First-principles data

Calculations on Ta(CH3)3Cl* → Ta(CH3)3* + Cl* on the N-terminated ε-TaN(10-11) surface with optB88-vdW//rev-vdW-DF2 (remark: this method puts whole depositions too far uphill) yield a reaction energy (each species adsorbed separately) of -0.52 eV.